{"compound": "Ba3SrGe2O8", "space_group": "P-3m1", "system": "holes", "method": "HSE06 with spin–orbit coupling", "remark": "The holes are so heavy that they may hop rather than move in bands, which the calculation assumes", "Seebeck coefficient at 300 K and a carrier concentration of 1e+18 cm⁻³ [uV/K]": 742, "Seebeck coefficient at 300 K and a carrier concentration of 1e+19 cm⁻³ [uV/K]": 544, "Seebeck coefficient at 300 K and a carrier concentration of 1e+20 cm⁻³ [uV/K]": 348, "Seebeck coefficient at 300 K and a carrier concentration of 1e+21 cm⁻³ [uV/K]": 167}
{"compound": "trigonal W2MoTe4Se2", "space_group": "P3m1, no. 156", "system": "free holes", "method": "r²SCAN with spin–orbit coupling", "remark": "The undoped crystal's own electrons and holes change the coefficient by 10 μV/K or more up to 10¹⁸ per cm³ at 300 K, up to 10¹⁹ at 600 K and up to 10²⁰ at 900 K, and the second set's often at heavier doping and lower temperature too. Those values, of which some even have their sign reversed, hang on the gap, and on giving electrons and holes the same relaxation time. r2SCAN usually makes a gap too narrow. HSE06 gives these bands a gap of 0.38 eV", "Seebeck coefficient at 300 K and a carrier concentration of 1e+18 cm⁻³ [uV/K]": 300, "Seebeck coefficient at 300 K and a carrier concentration of 1e+19 cm⁻³ [uV/K]": 226, "Seebeck coefficient at 300 K and a carrier concentration of 1e+20 cm⁻³ [uV/K]": 54, "Seebeck coefficient at 300 K and a carrier concentration of 1e+21 cm⁻³ [uV/K]": 29}
{"compound": "X2-LSO", "system": "free holes", "method": "HSE06 with spin–orbit coupling", "Seebeck coefficient at 300 K and a carrier concentration of 1e+18 cm⁻³ [uV/K]": 734, "Seebeck coefficient at 300 K and a carrier concentration of 1e+19 cm⁻³ [uV/K]": 535, "Seebeck coefficient at 300 K and a carrier concentration of 1e+20 cm⁻³ [uV/K]": 336, "Seebeck coefficient at 300 K and a carrier concentration of 1e+21 cm⁻³ [uV/K]": 132}
{"compound": "V2MoO8", "space_group": "Cmm2", "system": "holes", "method": "r²SCAN with spin–orbit coupling", "remark": "The undoped crystal's own electrons and holes change the coefficient by 10 μV/K or more up to 10¹⁸ per cm³ at 900 K, and the second set's often at heavier doping and lower temperature too. Those values hang on the gap, and on giving electrons and holes the same relaxation time. r2SCAN usually makes a gap too narrow. HSE06 gives these bands a gap of 2.12 eV", "Seebeck coefficient at 300 K and a carrier concentration of 1e+18 cm⁻³ [uV/K]": 673, "Seebeck coefficient at 300 K and a carrier concentration of 1e+19 cm⁻³ [uV/K]": 475, "Seebeck coefficient at 300 K and a carrier concentration of 1e+20 cm⁻³ [uV/K]": 277, "Seebeck coefficient at 300 K and a carrier concentration of 1e+21 cm⁻³ [uV/K]": 88}
{"compound": "orthorhombic zinc sulfate (ZnSO4)", "space_group": "Pnma, no. 62", "system": "free holes", "method": "r²SCAN with spin–orbit coupling", "Seebeck coefficient at 300 K and a carrier concentration of 1e+18 cm⁻³ [uV/K]": 706, "Seebeck coefficient at 300 K and a carrier concentration of 1e+19 cm⁻³ [uV/K]": 507, "Seebeck coefficient at 300 K and a carrier concentration of 1e+20 cm⁻³ [uV/K]": 310, "Seebeck coefficient at 300 K and a carrier concentration of 1e+21 cm⁻³ [uV/K]": 126}
{"compound": "cubic magnesium peroxide (MgO2)", "space_group": "Pa-3, no. 205", "system": "conduction electrons", "method": "r²SCAN with spin–orbit coupling", "Seebeck coefficient at 300 K and a carrier concentration of 1e+18 cm⁻³ [uV/K]": -826, "Seebeck coefficient at 300 K and a carrier concentration of 1e+19 cm⁻³ [uV/K]": -627, "Seebeck coefficient at 300 K and a carrier concentration of 1e+20 cm⁻³ [uV/K]": -429, "Seebeck coefficient at 300 K and a carrier concentration of 1e+21 cm⁻³ [uV/K]": -234}
{"compound": "orthorhombic La2PtO4", "space_group": "Cmce, no. 64", "system": "free holes", "method": "r²SCAN with spin–orbit coupling", "remark": "The undoped crystal's own electrons and holes change the coefficient by 10 μV/K or more up to 10¹⁸ per cm³ at 600 K and up to 10²⁰ at 900 K, and the second set's often at heavier doping and lower temperature too. Those values, of which some even have their sign reversed, hang on the gap, and on giving electrons and holes the same relaxation time. r2SCAN usually makes a gap too narrow. HSE06 gives these bands a gap of 1.76 eV", "Seebeck coefficient at 300 K and a carrier concentration of 1e+18 cm⁻³ [uV/K]": 742, "Seebeck coefficient at 300 K and a carrier concentration of 1e+19 cm⁻³ [uV/K]": 544, "Seebeck coefficient at 300 K and a carrier concentration of 1e+20 cm⁻³ [uV/K]": 354, "Seebeck coefficient at 300 K and a carrier concentration of 1e+21 cm⁻³ [uV/K]": 189}
{"compound": "triclinic BiZrO4", "space_group": "P-1, no. 2", "system": "conduction electrons", "method": "r²SCAN with spin–orbit coupling", "Seebeck coefficient at 300 K and a carrier concentration of 1e+18 cm⁻³ [uV/K]": -511, "Seebeck coefficient at 300 K and a carrier concentration of 1e+19 cm⁻³ [uV/K]": -315, "Seebeck coefficient at 300 K and a carrier concentration of 1e+20 cm⁻³ [uV/K]": -137, "Seebeck coefficient at 300 K and a carrier concentration of 1e+21 cm⁻³ [uV/K]": -33}
{"compound": "hexagonal SmMgTl", "space_group": "P-62m, no. 189", "system": "conduction electrons", "method": "r²SCAN with spin–orbit coupling", "remark": "The undoped crystal's own electrons and holes change the coefficient by 10 μV/K or more up to 10²⁰ per cm³ at 300 K, up to 10²¹ at 600 K and up to 10²¹ at 900 K, and the second set's often at heavier doping and lower temperature too. Those values hang on the overlap, and on giving electrons and holes the same relaxation time. r2SCAN can close a real gap. In the DFT code and without spin-orbit coupling, HSE06 gives these bands no gap", "Seebeck coefficient at 300 K and a carrier concentration of 1e+18 cm⁻³ [uV/K]": -41, "Seebeck coefficient at 300 K and a carrier concentration of 1e+19 cm⁻³ [uV/K]": -41, "Seebeck coefficient at 300 K and a carrier concentration of 1e+20 cm⁻³ [uV/K]": -41, "Seebeck coefficient at 300 K and a carrier concentration of 1e+21 cm⁻³ [uV/K]": -38}
{"compound": "monoclinic BaAgAuSiTe4", "space_group": "C2, no. 5", "system": "free holes", "method": "HSE06 with spin–orbit coupling", "Seebeck coefficient at 300 K and a carrier concentration of 1e+18 cm⁻³ [uV/K]": 406, "Seebeck coefficient at 300 K and a carrier concentration of 1e+19 cm⁻³ [uV/K]": 210, "Seebeck coefficient at 300 K and a carrier concentration of 1e+20 cm⁻³ [uV/K]": 60}
{"compound": "wurtzite-kesterite Ag2ZnSiS4", "system": "conduction electrons", "method": "r²SCAN with spin–orbit coupling", "Seebeck coefficient at 300 K and a carrier concentration of 1e+18 cm⁻³ [uV/K]": -305, "Seebeck coefficient at 300 K and a carrier concentration of 1e+19 cm⁻³ [uV/K]": -129, "Seebeck coefficient at 300 K and a carrier concentration of 1e+20 cm⁻³ [uV/K]": -35}
{"compound": "trigonal Ba3SeS2", "space_group": "P-3m1, no. 164", "system": "conduction electrons", "method": "r²SCAN with spin–orbit coupling", "Seebeck coefficient at 300 K and a carrier concentration of 1e+18 cm⁻³ [uV/K]": -502, "Seebeck coefficient at 300 K and a carrier concentration of 1e+19 cm⁻³ [uV/K]": -306, "Seebeck coefficient at 300 K and a carrier concentration of 1e+20 cm⁻³ [uV/K]": -129, "Seebeck coefficient at 300 K and a carrier concentration of 1e+21 cm⁻³ [uV/K]": -33}